According to r2SCAN meta-GGA, V4CuAuC2 in P-6m2 has a reflectance at 450 nm of 52 %, a reflectance at 550 nm of 58 %, a reflectance at 633 nm of 61 % and a reflectance at 650 nm of 61 %. According to r2SCAN meta-GGA, V7Ir in I4/mmm has a reflectance at 450 nm of 53 %, a reflectance at 550 nm of 60 %, a reflectance at 633 nm of 62 % and a reflectance at 650 nm of 62 %. At the r2SCAN meta-GGA level, Co2NiGe in P4/mmm shows a reflectance at 450 nm of 62 %, a reflectance at 550 nm of 61 %, a reflectance at 633 nm of 64 % and a reflectance at 650 nm of 64 %. At the r2SCAN meta-GGA level, CaRh2Sn2 in I4/mmm shows a reflectance at 450 nm of 43 %, a reflectance at 550 nm of 47 %, a reflectance at 633 nm of 48 % and a reflectance at 650 nm of 50 %. According to r2SCAN meta-GGA, PdPt2As in Cmcm has a reflectance at 450 nm of 52 %, a reflectance at 550 nm of 54 %, a reflectance at 633 nm of 58 % and a reflectance at 650 nm of 58 %. According to r2SCAN meta-GGA, MoRh2Pt2 in C2/m has a reflectance at 450 nm of 71 %, a reflectance at 550 nm of 74 %, a reflectance at 633 nm of 73 % and a reflectance at 650 nm of 73 %. According to r2SCAN meta-GGA, Y5Rh4Pd in P4/mmm has a reflectance at 450 nm of 35 %, a reflectance at 550 nm of 45 %, a reflectance at 633 nm of 56 % and a reflectance at 650 nm of 58 %. At the r2SCAN meta-GGA level, Ba2AuGa4Ge3 in P-4m2 shows a reflectance at 450 nm of 57 %, a reflectance at 550 nm of 54 %, a reflectance at 633 nm of 58 % and a reflectance at 650 nm of 60 %.